First-principles data

When Si–B–O–N glass (24.6 at.% Si, 13.2 at.% B, 48.5 at.% O and 13.7 at.% N) is calculated with r2SCAN+rVV10 (remark: a learned potential made the glass), the material density is 2.279 g/cm3, the elastic modulus (E) is 75.1 GPa, the average cation coordination number is 3.61, the average bond length d_avg is 1.579 angstrom and the formation energy relative to the pure elements is -2.35 eV/atom. When amorphous Hf90La5Ta5 oxide is calculated with r2SCAN+rVV10 (remark: a learned potential made the glass), the material density is 9.072 g/cm3, the elastic modulus (E) is 143 GPa, the average cation coordination number is 6.37, the average bond length d_avg is 2.117 angstrom and the formation energy relative to the pure elements is -3.70 eV/atom. We ran r2SCAN+rVV10 on La–Ti–O glass (37.2 at.% La, 2.4 at.% Ti and 60.5 at.% O) (remark: a learned potential made the glass) and found that its material density is 6.099 g/cm3, its elastic modulus (E) is 75.9 GPa, its average cation coordination number is 6.23, its average bond length d_avg is 2.424 angstrom and its formation energy relative to the pure elements is -3.64 eV/atom. We ran r2SCAN+rVV10 on Si–B–K–O glass (19 at.% Si, 15.6 at.% B, 2.6 at.% K and 62.8 at.% O) (remark: a learned potential made the glass) and found that its material density is 2.144 g/cm3, its elastic modulus (E) is 43.3 GPa, its average cation coordination number is 3.90, its average bond length d_avg is 1.715 angstrom and its formation energy relative to the pure elements is -2.77 eV/atom.